Calculated properties

Q: What does HSE06 with spin–orbit coupling give for electrons in Ca3Lu4O9 in R3, no. 146?
A: The Seebeck coefficient (1e+18 cm⁻³ doping, 900 K) is -526 μV/K, the Seebeck coefficient (1e+19 cm⁻³ doping, 900 K) is -330 μV/K and the Seebeck coefficient (1e+20 cm⁻³ doping, 900 K) is -149 μV/K.